{"formula": "Cl-covered Cu(110) at a coverage of 8.4 Cl atoms/nm², starting from the clean surface", "case": "surface area of 0.72 nm² per cell", "xc": "r²SCAN+rVV10", "mean Bader charge before modification of surface Cu bonded to 1 Cl of the added atoms [e]": -0.01, "average Bader charge on surface Cu atoms with 1 added Cl, after surface modification [e]": 0.23, "initial mean bond distance to back-bonded Cu neighbors, intact bonds, for surface Cu that takes up 1 added Cl [angstrom]": 2.490, "dbb(Cu–Cu), mean over intact back bonds, after modification, surface Cu bonded to 1 added Cl [angstrom]": 2.513}
{"formula": "rearranged variant of OH/a-InGaZnO4 after 5.2 F-for-OH substitutions per nm²", "case": "surface area of 1.16 nm² per cell", "xc": "r²SCAN+rVV10", "remark": "one patch of a glass that a learned potential made", "mean Bader charge before modification of surface Zn bonded to 1 F of the added atoms [e]": 1.34, "average Bader charge on surface Zn atoms with 1 added F, after surface modification [e]": 1.37, "dbb(Zn–O), mean over intact back bonds, before modification, surface Zn bonded to 1 added F [angstrom]": 2.017, "post-modification average Zn–O back-bond distance (unbroken bonds) at surface Zn sites with 1 added F [angstrom]": 2.003}
{"formula": "AlN(10-10), with one OH on each top Al and one H on each top N, after replacing 6.5 OH per nm² by F", "case": "surface area of 0.93 nm² per cell", "xc": "r²SCAN+rVV10", "remark": "the starting surface has a lower form", "mean Bader charge before modification of surface Al bonded to 1 F of the added atoms [e]": 2.52, "average Bader charge on surface Al atoms with 1 added F, after surface modification [e]": 2.53, "dbb(Al–N), mean over intact back bonds, before modification, surface Al bonded to 1 added F [angstrom]": 1.893, "post-modification average Al–N back-bond distance (unbroken bonds) at surface Al sites with 1 added F [angstrom]": 1.889}
{"formula": "formerly bare TiN(100) after exchanging 5.6 N per nm² for F at 3 F per N", "case": "surface area of 0.71 nm² per cell", "xc": "r²SCAN+rVV10", "remark": "a rebuilt layer, which a real surface needn't reach", "mean Bader charge before modification of surface Ti bonded to 1 F of the added atoms [e]": 1.78, "average Bader charge on surface Ti atoms with 1 added F, after surface modification [e]": 1.86, "dbb(Ti–N), mean over intact back bonds, before modification, surface Ti bonded to 1 added F [angstrom]": 2.111, "post-modification average Ti–N back-bond distance (unbroken bonds) at surface Ti sites with 1 added F [angstrom]": 2.089}
{"formula": "HfO2 (amorphous, initially bare) after HBr adsorption to a surface coverage of 10.0 per square nanometer", "case": "surface area of 1.20 nm² per cell", "xc": "r²SCAN+rVV10", "remark": "a rebuilt layer, which a real surface needn't reach; one patch of a glass that a learned potential made", "mean Bader charge before modification of surface Hf bonded to 1 Br of the added atoms [e]": 2.66, "average Bader charge on surface Hf atoms with 1 added Br, after surface modification [e]": 2.69, "dbb(Hf–O), mean over intact back bonds, before modification, surface Hf bonded to 1 added Br [angstrom]": 2.109, "post-modification average Hf–O back-bond distance (unbroken bonds) at surface Hf sites with 1 added Br [angstrom]": 2.125}
{"formula": "initially bare Al(100), after adsorbing 12.6 Cl per nm²", "case": "1.27 nm² cell", "xc": "r²SCAN+rVV10", "remark": "a rebuilt layer, which a real surface needn't reach", "average Bader charge before modification on lifted surface Al bonded to 4 added Cl [e]": 0.00, "average Bader charge after modification on lifted surface Al bonded to 4 added Cl [e]": 2.47, "avg. d(Al–Al) of intact backbonds before modification (lifted surface Al bound to 4 added Cl) [angstrom]": 2.822, "average length of the intact Al–Al back bonds after surface modification, for a lifted surface Al bonded to 4 added Cl [angstrom]": 3.426}
{"formula": "In2O3(111) (bixbyite phase, fluorinated, 3.4 μ-F/nm²) + 3.4 adsorbed HF/nm²", "case": "surface area of 1.78 nm² per cell", "xc": "r²SCAN+rVV10", "remark": "a rebuilt layer, which a real surface needn't reach", "mean Bader charge before modification of surface O bonded to 1 H of the added atoms [e]": -1.25, "average Bader charge on surface O atoms with 1 added H, after surface modification [e]": -1.25, "dbb(O–In), mean over intact back bonds, before modification, surface O bonded to 1 added H [angstrom]": 2.148, "post-modification average O–In back-bond distance (unbroken bonds) at surface O sites with 1 added H [angstrom]": 2.224}
{"formula": "clean (110) surface of rutile-phase TiO2 following HF adsorption to a coverage of 3.5 molecules/nm²", "case": "surface area of 1.15 nm² per cell", "xc": "r²SCAN+rVV10", "remark": "a rebuilt layer, which a real surface needn't reach; sensitive to the slab's thickness", "mean Bader charge before modification of surface Ti bonded to 1 F of the added atoms [e]": 2.33, "average Bader charge on surface Ti atoms with 1 added F, after surface modification [e]": 2.38, "dbb(Ti–O), mean over intact back bonds, before modification, surface Ti bonded to 1 added F [angstrom]": 1.978, "post-modification average Ti–O back-bond distance (unbroken bonds) at surface Ti sites with 1 added F [angstrom]": 1.964}